| formula | case | method | remark | result |
|---|---|---|---|---|
| C-doped GaSb (F-43m, 6.25% of Sb sites substituted, 1.1×10²¹ cm⁻³) | ordered doping with neutral centers, lattice parameters constrained to undoped r2SCAN+rVV10 values, excluding spin-orbit coupling | LAK on r2SCAN geometries | the same calculation in HSE06 missed its lab check | theoretical change in the band gap (undoped host with as many holes in jellium) -0.010 eV; rise of the absorption edge (undoped host with as many holes in jellium) 0.694 eV; optical effective mass (undoped host with as many holes in jellium) 0.356 m_e; unscreened plasma energy (undoped host with as many holes in jellium) 2.06 eV |
| ZnO:Bi (P63mc, [Bi] = 1.2×10²¹ cm⁻³, 2.78% of Zn sites) | regularly spaced neutral dopants, constrained to the pristine r2SCAN cell, no SO coupling | LAK on r2SCAN geometries | the same calculation in HSE06 missed its lab check | theoretical change in the band gap (undoped host with as many electrons in jellium) -0.009 eV; rise of the absorption edge (undoped host with as many electrons in jellium) 1.313 eV; optical effective mass (undoped host with as many electrons in jellium) 0.469 m_e; unscreened plasma energy (undoped host with as many electrons in jellium) 1.86 eV |
| ZnO:I (P6₃mc) with [I] = 5.9×10²⁰ cm⁻³ (1.39% of O sites) | regularly spaced neutral dopants, constrained to the pristine r2SCAN cell, no SO coupling | DFT-r2SCAN | the same calculation in HSE06 missed its lab check | theoretical change in the band gap (undoped host with as many electrons in jellium) -0.012 eV; rise of the absorption edge (undoped host with as many electrons in jellium) 0.947 eV; optical effective mass (undoped host with as many electrons in jellium) 0.395 m_e; unscreened plasma energy (undoped host with as many electrons in jellium) 1.43 eV |
| wurtzite-phase CdS (P6_3mc) with an In concentration of 2.8×10²⁰ cm⁻³ (1.39% of the Cd sites) | ordered doping with neutral centers, lattice parameters constrained to undoped r2SCAN+rVV10 values, excluding spin-orbit coupling | LAK on r2SCAN geometries | the same calculation in HSE06 missed its lab check | theoretical change in the band gap (undoped host with as many electrons in jellium) 0.000 eV; rise of the absorption edge (undoped host with as many electrons in jellium) 0.715 eV; optical effective mass (undoped host with as many electrons in jellium) 0.317 m_e; unscreened plasma energy (undoped host with as many electrons in jellium) 1.10 eV |
| γ-polytype InSe (R3m) where Zn occupies 6.25% of the In sites, dopant density 1.1 × 10²¹ cm⁻³ | bulk vdW solid, neutral dopant array, site coordinated by 3 Se plus 1 In in the lower half of the layer (z), undoped-host lattice parameters from r2SCAN+rVV10, site point group 3m, SOC off | LAK on r2SCAN+rVV10 geometries | the same calculation in HSE06 missed its lab check; another form is close in energy, and other methods may prefer it | theoretical change in the band gap (undoped host with as many holes in jellium) 0.022 eV; rise of the absorption edge (undoped host with as many holes in jellium) 0.899 eV; optical effective mass (undoped host with as many holes in jellium) 0.680 m_e; unscreened plasma energy (undoped host with as many holes in jellium) 1.47 eV |
| cubic diamond (Fd-3m) with 1.56% substitution of C by As (dopant density 2.8×10²¹ cm⁻³) | regularly spaced neutral dopants, constrained to the pristine r2SCAN cell, no SO coupling | DFT-r2SCAN | the same calculation in HSE06 missed its lab check | theoretical change in the band gap (undoped host with as many electrons in jellium) -0.014 eV; optical effective mass (undoped host with as many electrons in jellium) 0.430 m_e; unscreened plasma energy (undoped host with as many electrons in jellium) 2.98 eV |
| bulk CdTe (F-43m) in which 1.56% of the cadmium sites are occupied by indium (impurity density 2.3×10²⁰ cm⁻³) | ordered doping with neutral centers, lattice parameters constrained to undoped r2SCAN+rVV10 values, excluding spin-orbit coupling | DFT-r2SCAN | the same calculation in HSE06 missed its lab check | theoretical change in the band gap (undoped host with as many electrons in jellium) -0.005 eV; rise of the absorption edge (undoped host with as many electrons in jellium) 0.846 eV; optical effective mass (undoped host with as many electrons in jellium) 0.275 m_e; unscreened plasma energy (undoped host with as many electrons in jellium) 1.06 eV |
| heavily beryllium-doped GaAlAs2 (P-4m2) with 12.5% aluminum-site substitution (1.4×10²¹ cm⁻³) | periodically doped ordered alloy, neutral impurities, r2SCAN cell parameters from before doping, excluding SOC | LAK on r2SCAN geometries | the same calculation in HSE06 missed its lab check | theoretical change in the band gap (undoped host with as many holes in jellium) 0.018 eV; rise of the absorption edge (undoped host with as many holes in jellium) 0.340 eV; optical effective mass (undoped host with as many holes in jellium) 0.529 m_e; unscreened plasma energy (undoped host with as many holes in jellium) 1.89 eV |
| rhombohedral (R3m) InGaZnO4 in which 4% of the Zn is replaced by Hf ([Hf] = 4.9×10²⁰ cm⁻³) | crystalline, Ga and Zn in distinct layers, ordered neutral dopants, lattice constants fixed at pristine r2SCAN values, SOC neglected | TASK on r2SCAN geometries | the same calculation in HSE06 missed its lab check | theoretical change in the band gap (undoped host with as many electrons in jellium) -0.027 eV; rise of the absorption edge (undoped host with as many electrons in jellium) 1.041 eV; optical effective mass (undoped host with as many electrons in jellium) 0.417 m_e; unscreened plasma energy (undoped host with as many electrons in jellium) 1.80 eV |
| rutile GeO2 (P42/mnm) containing 1.5×10²¹ cm⁻³ substitutional F on O sites (2.08% site fraction) | regularly spaced neutral dopants, constrained to the pristine r2SCAN cell, no SO coupling | TASK on r2SCAN geometries | the same calculation in HSE06 missed its lab check | theoretical change in the band gap (undoped host with as many electrons in jellium) -0.013 eV; rise of the absorption edge (undoped host with as many electrons in jellium) 1.449 eV; optical effective mass (undoped host with as many electrons in jellium) 0.499 m_e; unscreened plasma energy (undoped host with as many electrons in jellium) 2.03 eV |
| GaAlAs2 (P-4m2) doped with silicon to 6.8×10²⁰ cm⁻³ (3.12% of the arsenic sites) | periodically doped ordered alloy, neutral impurities, r2SCAN cell parameters from before doping, excluding SOC | TASK on r2SCAN geometries | the same calculation in HSE06 missed its lab check | theoretical change in the band gap (undoped host with as many holes in jellium) 0.015 eV; optical effective mass (undoped host with as many holes in jellium) 0.481 m_e; unscreened plasma energy (undoped host with as many holes in jellium) 1.40 eV |
| Mg-doped AlSb (F-43m, 6.25% of Al sites substituted, 1.1×10²¹ cm⁻³) | ordered doping with neutral centers, lattice parameters constrained to undoped r2SCAN+rVV10 values, excluding spin-orbit coupling | HSE06 on r2SCAN geometries | this method missed its lab check | theoretical change in the band gap (undoped host with as many holes in jellium) 0.010 eV; optical effective mass (undoped host with as many holes in jellium) 0.437 m_e; unscreened plasma energy (undoped host with as many holes in jellium) 1.84 eV |
| bulk InSb (F-43m) in which 3.12% of the indium sites are occupied by tin (impurity density 4.5×10²⁰ cm⁻³) | ordered doping with neutral centers, lattice parameters constrained to undoped r2SCAN+rVV10 values, excluding spin-orbit coupling | DFT-r2SCAN | the same calculation in HSE06 missed its lab check | theoretical change in the band gap (undoped host with as many electrons in jellium) -0.002 eV |
| cubic diamond (Fd-3m) with 3.12% substitution of C by As (dopant density 5.5×10²¹ cm⁻³) | regularly spaced neutral dopants, constrained to the pristine r2SCAN cell, no SO coupling | LAK on r2SCAN geometries | the same calculation in HSE06 missed its lab check | theoretical change in the band gap (undoped host with as many electrons in jellium) -0.030 eV; optical effective mass (undoped host with as many electrons in jellium) 0.461 m_e; unscreened plasma energy (undoped host with as many electrons in jellium) 4.07 eV |